Computed values

Task: estimate the ωB97M-V/SMD//B3LYP-D4 result for the aqueous cleavage of the Si-N bond of SiF3-N(SiH3)2 (a cluster model of silicon nitride) by water (helped by H3PO4) (3 further explicit waters, etchant at 1 mol/L, an alternative to the lowest path found, associative path) (remark: this method missed its lab check; ωB97M-V's Si-N barriers are far below those from measured etch rates).
Answer: overall free-energy barrier ΔG‡ (25 °C, largest climb from the reactants or any earlier minimum) 51.4 kJ mol⁻¹

Q: What does r2SCAN+rVV10 give for Ca and Ta co-doped wurtzite GaN (33.3% and 16.7% of cation sites, respectively) (zero stress, one Ga24Ca16Ta8N48 special quasirandom structure (SQS), single-domain)?
A: The clamped-ion elastic stiffness constant c33 is 316 GPa.